* W6Si3C2N (P2), +0.5% biaxial strain in the (001) plane: r²SCAN N(E) within ~0.4 eV of EF 0.439 states/eV per atom
* orthorhombic Ru6TaTi5 (Cmmm, #65), (100) in-plane biaxial strain of -1%: AM05 N(E) within ~0.4 eV of EF 0.484 states/eV per atom
* tetragonal AgF3Rb (I4/mcm, #140): LDA N(E) within ~0.4 eV of EF 0.266 states/eV per atom
* cubic Se2Ti (Pa-3, #205): TM N(E) within ~0.4 eV of EF 0.868 states/eV per atom
* Pt5Se8Te2 (P3m1): rev-vdW-DF2 N(E) within ~0.4 eV of EF 0.332 states/eV per atom
* NbCu2CoAl2 (Pmma), -2% uniaxial strain along [010]: r²SCAN+rVV10 N(E) within ~0.4 eV of EF 0.518 states/eV per atom, strain energy 1.813 meV atom⁻¹, axial stress under uniaxial loading (tensile positive) -1.984 GPa
* trigonal AgCu3Pb8Pt4 (P-3m1, #164): GGA-PBEsol N(E) within ~0.4 eV of EF 0.478 states/eV per atom
* trigonal Ag2Ni7Ru3 (P3m1, #156): GGA-PBEsol N(E) within ~0.4 eV of EF 1.370 states/eV per atom, spin polarisation of the electronic states near the Fermi level -25.80 %, highest spin magnetic moment among all atomic sites 0.637 Bohr magnetons
* Sc2Ti2Ni7Pd5 (I-42m): LDA N(E) within ~0.4 eV of EF 0.794 states/eV per atom
* Pd2NCl (P-6m2): r²SCAN N(E) within ~0.4 eV of EF 0.834 states/eV per atom
* Ni2SSe (I-4m2): GGA-PBEsol N(E) within ~0.4 eV of EF 0.713 states/eV per atom, total-energy difference E − E(ordered P-4m2) 16.89 meV atom⁻¹
* monoclinic HfSSe2TaTe (Pm, #6), (001) in-plane biaxial strain of -1.2%: HSE N(E) within ~0.4 eV of EF 0.347 states/eV per atom
* orthorhombic Au2BiCu10In3 (Pmmm, #47): r²SCAN N(E) within ~0.4 eV of EF 0.282 states/eV per atom
* hexagonal MoNb2P5Ta2 (P-6m2, #187), uniaxial [11-20] strain of -2.25%, laterally clamped: GGA-PBEsol N(E) within ~0.4 eV of EF 0.290 states/eV per atom, strain energy 8.316 meV atom⁻¹, axial stress under uniaxial loading (tensile positive) -7.606 GPa
* orthorhombic CaMgP4Pb2 (Ama2, #40): GGA-PBEsol N(E) within ~0.4 eV of EF 0.280 states/eV per atom, total-energy difference E − E(ordered I-4) 52.22 meV atom⁻¹
* monoclinic NiPtTa (C2/m, #12), biaxially strained by +3% in the (001) plane, cell otherwise fixed: optPBE-vdW N(E) within ~0.4 eV of EF 0.515 states/eV per atom